Crystal  Space group  Theory  Formation enthalpy [eV per atom]
Ir2CuO5  Cmmm, no. 65  DFT-r2SCAN  -0.8